Computed values

1. MoCl₄* + Si* -> MoCl₃* + SiCl* on Mo (111): rev-vdW-DF2 (remark: this method puts whole depositions too far uphill) reaction energy relative to isolated adsorbed species, without coadsorbate interactions -0.81 eV
2. gaseous SiOBr2, name: dibromooxosilicon: ωB97M-V//ωB97X-D3(BJ) (remark: not checked against measurements) EA_v 0.58 eV, adiabatic EA 1.95 eV, anion vertical electron detachment energy (VEDE) 3.14 eV
3. NH₂/NH-terminated β-Si₃N₄(0001) (6.0 and 6.0 nm⁻², respectively), etch step (*N)SiF3 + NH3(g) → *NH + SiF3(NH2)(g) (NH3 breaking the last Si-N back bond; once the site has reacted with 2 HF), 1.50 nm² cell: HSE06-D3(BJ)//r2SCAN+rVV10 (remark: not checked against measurements) reactant adsorption energy before reaction (negative means binding) -0.62 eV, reaction energy from the separated reactants to the separated products 0.20 eV, E_rxn at the best site found, isolated reactants to isolated products 0.06 eV
4. amorphous HfO₂ layer between (111)-oriented TiN electrodes with an added O coverage of 5.2 nm⁻², interface 1: LAK (remark: one small model of the interface; the same calculation in HSE06 failed its lab check on electron barriers) metal/oxide valence band offset, EF − EV(oxide) 4.19 eV
5. Ca3 Tl5 (space group No. 63), r2SCAN structure, axes b < a < c: r2SCAN+SOC Fermi velocity averaged over the Fermi surface 4.25 ×10⁵ m/s
6. wurtzite GaN with B on 8.33% of the cation sites, (0001) film at -3% biaxial strain, one quasi-random Ga44B4N48 cell, uniform polarization reversal through the layered hexagonal structure: PBEsol (remark: not checked against measurements) ferroelectric switching barrier 540.7 meV per formula unit, energy of the switched state referenced to the as-built state, dopants staying on the same sites -0.1 meV per formula unit
7. B1 MgO, point defect Ca(Mg): DD-RSH-CAM (remark: this charge state isn't settled) dNN(Ca–O) at q = +1 2.21 Å, calcium displacement from the lattice site in the +1 charge state 0.02 Å, dNN(Ca–O) at q = 0 2.21 Å, calcium displacement from the lattice site in the 0 charge state 0.00 Å
8. reaction Rh(cyclo[CH2CH2CHCHCH2CHCHCH])(EtCp)* → Rh(EtCp)* + cyclo[CH2CH2CHCHCH2CHCHCH]* on Rh(111): optB88-vdW//rev-vdW-DF2 (remark: this method puts whole depositions too far uphill) reaction energy relative to isolated adsorbed species, without coadsorbate interactions -0.27 eV
9. bare tungsten(110), Si2Cl6 adsorbed on a full inhibitor layer of aniline (bound by aniline → C6H6N* + ½ H2; 2.0 per nm²), less one molecule per cell,, 1.48 nm² cell: r2SCAN+rVV10 (remark: a better pose may have been missed) shortest chlorine–tungsten distance, from the molecule to the surface 3.34 Å, z(Si, precursor) − z(top heavy atom, undisturbed layer) 2.1 Å, net QTAIM (Bader) charge of the adsorbed species -0.14 e
10. the gas-phase reaction Zn(vinyl)2 → ZnH(vinyl) + C2H2: ωB97M-V//PBE0-D3(BJ) (remark: not checked against measurements) one-step activation enthalpy at 298 K 234.0 kJ mol⁻¹, Gibbs free energy of activation at 298 K and 1 bar (one step) 236 kJ mol⁻¹, Gibbs free energy of activation at 500 K and 1 bar (one step) 237 kJ mol⁻¹, Gibbs free energy of activation at 700 K and 1 bar (one step) 237 kJ mol⁻¹
11. aqueous-phase [PbF(OH)(H₂O)₂], seesaw, singlet: B3LYP-D4/C-PCM with 12 explicit outer waters mean bond length ⟨Pb–F⟩ 2.324 Å, mean bond length ⟨Pb–OH⟩ 2.270 Å, average Pb–OH₂ bond length 2.639 Å, no. of H-bonds donated to outer H₂O 4, number of H-bonds accepted by the solute from the outer waters 6
12. Si2 Ta1 (space group No. 180), Mg diffusing by the vacancy mechanism, on Si's site, paired with a vacancy of Si: r2SCAN QTAIM (Bader) net atomic charge of Mg at the saddle point 1.56 e, local magnetic moment on Mg in the transition state 0.0 μ_B, transition-state relaxation volume 7.2 Å3, d_min(Mg-Si) at the TS 2.56 Å, d_min(Mg-Ta) at the TS 2.67 Å
13. gaseous iPrNH2, name: isopropylamine: ωB97X-D3(BJ) minimum C-H bond length 1.102 Å, longest C–H bond length 1.111 Å, C–C bond distance 1.526 Å, d(C-N) 1.469 Å, d(N-H) 1.014 Å
14. the gas-phase dissociative ionization e⁻ + GeCl3(Me-amd) → GeCl2(Me-amd) + Cl⁺ + 2 e⁻, Me-amd: N,N'-dimethylacetamidinato: PBE0-D3(BJ)//ωB97X-D3(BJ) (remark: not checked against measurements) minimum energy thermochemically required for the reaction at 0 K 16.67 eV
15. beta-Ga₂O₃ (space group No. 12), (F(O) + N(O)) complex, charge +1, spin 1/2, on the O site with 3 Ga at a mean 1.91 Å and the O site with 3 Ga at a mean 1.87 Å, about C1 symmetry, nucleus: Ga with 4 O at 1.83 to 1.89 Å, 3.41 Å from the atom with the most spin: r2SCAN on HSE06 geometries CQ(⁶⁹Ga) 19.1 MHz, integrated spin magnetization in the atom's Voronoi volume -0.001 electrons
16. amorphous InGaZnO4, O atom (bonded to 2 In and 1 Zn; 3.25 Å from the defect) at an O vacancy (charge 0; the missing O was bonded to 2 In, 1 Ga and 1 Zn; nearest metals Ga at 1.4 Å, In at 2.0 Å, Zn at 2.5 Å, In at 2.7 Å and Zn at 3.2 Å): r2SCAN (remark: such values missed their lab check; a learned potential made the glass) NQCC C_Q for ¹⁷O 5.77 MHz, electric field gradient asymmetry parameter 0.44
17. chlorine-passivated (2×1) reconstruction of the germanium (001) surface, outside the reaction site, reaction SiH4(g) → SiH3* + H* (dissociative adsorption) at the two atoms of one dimer (bare Ge and bare Ge), 2.56 nm² cell: HSE06-D3(BJ)//r2SCAN+rVV10 (remark: r2SCAN+rVV10 missed its lab check on barriers) ΔE‡ measured from the infinitely separated reactants -0.02 eV, barrier for the reverse reaction 1.82 eV
18. gas-phase abstraction Ru(CH2CHCHCH2)(PhEt) + CH3 → Ru(cyclo[C(CH2CH2)CHCHCHCHCH])(CH2CHCHCH2) + CH4, PhEt: ethylbenzene: ωB97M-V//ωB97X-D3(BJ) (remark: this method missed its lab check on activation energies) enthalpy of activation at 298 K (doublet pathway, from separated reactants) 54.5 kJ mol⁻¹
19. monoclinic (P21/c) ZrO2, clamped to the polar phase's (111) plane at 0% biaxial strain, in its own lowest orientation: PBEsol (remark: not checked against measurements; the monoclinic phase is strongly distorted) computed bandgap 4.19 eV
20. Si–H bond cleavage in Si(OH)₂F-H by H2O in aqueous solution, 3 further explicit waters, in pure water, an alternative to the lowest path found, associative path: LC-ωPBE-D3(BJ)/SMD//B3LYP-D4 (remark: this method missed its lab check) effective activation Gibbs energy at 25 °C (maximum rise above the lowest preceding minimum, reactants included) 92.9 kJ mol⁻¹
21. isolated neutral Ne–Tc diatomic system, lowest electronic state found, positive if the Tc end is positive: scalar-relativistic r2SCAN dipole moment with the atoms 1.8 Å apart -3.01 D, dipole moment with the atoms 2 Å apart -2.33 D, dipole moment with the atoms 2.2 Å apart -1.79 D, dipole moment with the atoms 2.4 Å apart -1.35 D, dipole moment with the atoms 2.6 Å apart -0.98 D, dipole moment with the atoms 2.8 Å apart -0.70 D
22. oxidation of the Si-Si bond in the silicon cluster model SiH₂(SiH₃)-SiH₃ by Cl₂ in aqueous solution, 3 further explicit waters, etchant at 1 mol/L, one-step oxidation: ωB97M-V/C-PCM//B3LYP-D4 (remark: this method missed its lab check) effective activation Gibbs energy at 25 °C (maximum rise above the lowest preceding minimum, reactants included) 106.2 kJ mol⁻¹, log10 of the Eyring rate constant per bond (s⁻¹) at 25 °C and 1 M etchant -5.8
23. 4H-SiC (space group P63mc), B on Si's site next to a vacancy of Si, on the hexagonal site of Si and the hexagonal site of Si, net spin 1 μB at charge 0 and 0 μB at charge -1: r2SCAN (remark: the same atoms are lower as another defect; may be a broken-symmetry spin state; the spin is unsure) configuration-coordinate difference ΔQ between the q = 0 and q = -1 equilibrium geometries 1.03 amu^½ Å, maximum atomic displacement between charge states 0 and -1 0.16 Å
24. product complex of the gas-phase reaction HfCp2Cl2 + Si(NH2)3 → HfCp2Cl + SiCl(NH2)3, doublet; second reactant: a molecular model of a K centre, which is a threefold Si with an unpaired electron; surface modeled: silicon nitride: ωB97X-D3(BJ) molar entropy at 298 K and 1 bar referenced to the isolated reactants -195.1 J/(mol K), hafnium–nitrogen interatomic distance for the additional bond joining the reactants 2.41 Å, Mayer bond order (MBO) of the additional Hf–N bond linking the reactants 0.37, Hirshfeld charge of the first reactant fragment -0.33 e, sum of atomic spin populations over the first reactant 0.96
25. clean (110)-oriented RuAl surface, surface Ru atom (bonded to 6 Al and 4 Ru, and to 2 Cl of the adsorbate; 0.2 Å above the adsorbate-free surface's top heavy atom) beside reacted NbCl5 (split into Cl3Nb (on Al and Ru) and 2 × Cl (on Al and Ru)), coverage 1.00 per nm²: r2SCAN+rVV10 (remark: other products may be lower) shortest Ru-Al bond distance 2.62 Å, Ru-Al bond length (max) 2.69 Å, lower end of the Ru–Ru bond-length range 2.92 Å, longest Ru–Ru bond length 3.11 Å, minimum Ru–Cl bond distance to the adsorbed species 2.49 Å, Ru-Cl bond length to adsorbate (max) 2.50 Å
26. sapphire (Al₂O₃), point defect Sn(Al), charge 0, spin 1/2, about C3 symmetry, nucleus: Al with 6 O at 1.85 to 1.97 Å, 3.67 Å from the atom with the most spin, mean of 3 alike: r2SCAN on HSE06 geometries (remark: this charge is never the stable one; the isotropic part lacks core polarization) isotropic component of the aluminum-27 hyperfine interaction 3.20 MHz, ²⁷Al dipolar hyperfine coupling b (A∥ = a_iso + 2b) 0.28 MHz
27. single manganese atom on free-standing graphene with a V6 hexavacancy (one ring): HSE06+rVV10 on r2SCAN+rVV10 geometries (remark: the same calculation in r2SCAN+rVV10 missed its lab check) binding energy at the most stable site, relative to the free atom (positive = bound) 5.94 eV, ΔE at the most stable site, relative to an adatom on the defect-free sheet -5.91 eV
28. dissociation of adsorbed CH₃CH₂CHC into adsorbed CH₃CHCHC and H on the Al/Ni-terminated NiAl(110) surface: harmonic transition-state theory on optB88-vdW//rev-vdW-DF2 (remark: the same calculation in rev-vdW-DF2 missed its lab check on barriers) lg(k_fwd/s⁻¹) at 200 °C 1.7, lg(k_fwd/s⁻¹) at 300 °C 3.6, lg(k_fwd/s⁻¹) at 400 °C 4.9, log10(k_rev/s⁻¹) at 300 °C, per site at unit coverages 6.7
29. gaseous SnMe(CF3), name: methyl(trifluoromethyl)tin: ωB97X-D3(BJ) length of the shortest bond between central Sn and ligand C 2.161 Å, largest Sn–C separation between centre and ligand 2.257 Å, C–Sn–C interatomic angle 90 degrees
30. CHCHCH adsorbed on Hf/N-terminated HfN(100): RPBE//rev-vdW-DF2 (remark: the same calculation in rev-vdW-DF2 missed its lab check; the program warned about an electronic state) formation energy ΔEf with respect to gaseous CH₄ and H₂ 4.08 eV
31. CH₃CH* -> CH₂CH* + H* on PtSi(011) with Si termination, in the b < a < c setting: RPBE//rev-vdW-DF2 (remark: not checked against measurements) reaction energy relative to isolated adsorbed species, without coadsorbate interactions -0.67 eV
32. aqueous-phase Zr–O bond scission by HF + H₃O⁺ in the ZrO₂ model cluster Zr(OH)₃-OZr(OH)₃, 3 further explicit waters, etchant at 1 mol/L, its parts already together, a path on which the metal first binds the new group: PBE0-D3(BJ)/SMD//B3LYP-D4 (remark: this method missed its lab check; the change with temperature is unreliable; the metal has fewer neighbors than in many solids, so may react far more easily than its film; the metal may hold too few waters; ωB97M-V's barriers on metals are below measured ones; forms with a further bridge, which can be much lower, were left out) log10 of the per-bond transition state theory rate in s⁻¹ at 80 °C with 1 M preformed etchant complex 6.6